First-principles data

Q: What does DFT-PBEsol give for the band of the torsion of OH bonded to Hf (one mode per cell) at the reacting site before the step Hf-O-H* + GaMe3 → Hf-O-GaMe2* + CH4 (earlier: HfCl4 binds at O-H and loses Cl as HCl, then H2O replaces the grafted group's Cl with OH, releasing HCl (three times)) on α-cristobalite SiO2(101) with 4.9 single silanols per nm² (1.6 nm² cell) (remark: such values missed their lab check in r2SCAN+rVV10; less sure, as it couples to atoms that were held)?
A: The harmonic normal-mode frequency is 419 cm-1.